r2SCAN+rVV10 gives YFeSi (space group P4/nmm) a shear modulus of 60 GPa and a Young's modulus of 148 GPa.

r2SCAN gives Fe7Co4Ga (space group P4/mmm) a shear modulus of 101 GPa and a Young's modulus of 257 GPa.

r2SCAN predicts that 4H-BaRhO3 (space group P63/mmc) has a shear modulus of 54 GPa and a Young's modulus of 140 GPa.

r2SCAN predicts that B2 Co1 Mn2 (space group No. 127) has a shear modulus of 160 GPa and a Young's modulus of 386 GPa.

r2SCAN gives Ag2 Cu1 S4 Sb1 (space group No. 121) a shear modulus of 18 GPa and a Young's modulus of 48 GPa.

r2SCAN gives Cu1 Si64 (space group No. 166) a shear modulus of 58 GPa and a Young's modulus of 146 GPa.

r2SCAN gives Bi2 K4 O5 (space group No. 2) a shear modulus of 17 GPa and a Young's modulus of 43 GPa.

r2SCAN predicts that N3 Ta1 Y1 (space group No. 14) has a shear modulus of 94 GPa and a Young's modulus of 244 GPa.

r2SCAN+rVV10 gives Ti3WC4 (space group R-3m) a shear modulus of 220 GPa and a Young's modulus of 529 GPa.

r2SCAN gives Ta2Rh5Ge (space group Pbam) a shear modulus of 97 GPa and a Young's modulus of 259 GPa.

r2SCAN predicts that Nb1 O6 Ti2 (space group No. 136) has a shear modulus of 107 GPa and a Young's modulus of 277 GPa.

r2SCAN+rVV10 gives Fe(C2H2N9)2·4H2O (space group P21/c) a shear modulus of 16 GPa and a Young's modulus of 42 GPa.